Computed values

| Formula | Space group | Theory | Remark | Result | experiment |
|---|---|---|---|---|---|
| Cs2LiCr(CN)6 | Fm-3m, cubic | r²SCAN and HSE06 | has imaginary modes | high-frequency dielectric constant 2.46; index of refraction (n) 1.57; refractive index anisotropy (Δn) 0.000; below-gap reflectance 0.049; αe 24.4 Å³ per formula unit; highest longitudinal-optic (LO) polar mode frequency 2189 cm⁻¹ | - |
| Na3CrCl6 | P-31c, trigonal | HSE06 | - | high-frequency dielectric constant 2.67; index of refraction (n) 1.63; refractive index anisotropy (Δn) 0.017; below-gap reflectance 0.058; αe 20.6 Å³ per formula unit | - |
| BaSrCa2Se4 | P2/m, monoclinic | HSE06 | - | high-frequency dielectric constant 4.87; index of refraction (n) 2.21; refractive index anisotropy (Δn) 0.009; below-gap reflectance 0.142; αe 31.6 Å³ per formula unit | - |
| SeO2 | P41212, tetragonal | HSE06 | - | high-frequency dielectric constant 4.25; index of refraction (n) 2.06; refractive index anisotropy (Δn) 0.102; below-gap reflectance 0.120; αe 5.47 Å³ per formula unit | SeO2 (P42/mbc): refractive index 1.76 (at 589 nm), size of the birefringence 0.03 (at 589 nm) |
| CrVF5 | C2/c | HSE06 | - | high-frequency dielectric constant 2.44; index of refraction (n) 1.56; refractive index anisotropy (Δn) 0.084; below-gap reflectance 0.048; αe 7.08 Å³ per formula unit | - |
| MoN2 | P63/mmc | HSE06 | - | high-frequency dielectric constant 14.9; index of refraction (n) 3.86; refractive index anisotropy (Δn) 0.642; below-gap reflectance 0.346; αe 5.56 Å³ per formula unit | - |
| P-phase Cu2MoS4 | - | HSE06 | - | high-frequency dielectric constant 5.79; index of refraction (n) 2.41; refractive index anisotropy (Δn) 0.435; below-gap reflectance 0.170; αe 21.8 Å³ per formula unit | - |
| AgSi2BO6 | C2/c | r2SCAN | - | high-frequency dielectric constant 2.81; ε_ionic 3.55; index of refraction (n) 1.68; refractive index anisotropy (Δn) 0.044; below-gap reflectance 0.064; αe 10.6 Å³ per formula unit | - |
| BaZrO3 | I4/mcm, tetragonal | HSE06 | - | high-frequency dielectric constant 4.24; index of refraction (n) 2.06; refractive index anisotropy (Δn) 0.001; below-gap reflectance 0.120; αe 9.22 Å³ per formula unit | BaZrO3 (Pm-3m): electronic permittivity 4 |
| KLi6BiO6 | R-3m, rhombohedral | HSE06 | - | high-frequency dielectric constant 3.27; index of refraction (n) 1.81; refractive index anisotropy (Δn) 0.022; below-gap reflectance 0.083; αe 15.2 Å³ per formula unit | - |
| MgTa2N4 | Cmcm, orthorhombic | r2SCAN | - | high-frequency dielectric constant 10.2; ε_ionic 217; index of refraction (n) 3.20; refractive index anisotropy (Δn) 0.492; below-gap reflectance 0.274; αe 14.0 Å³ per formula unit | - |
| colquiriite LiCaAlF6 | - | HSE06 | - | high-frequency dielectric constant 1.95; index of refraction (n) 1.39; refractive index anisotropy (Δn) 0.001; below-gap reflectance 0.027; αe 5.95 Å³ per formula unit | refractive index 1.39 (trigonal, single crystal, average index) |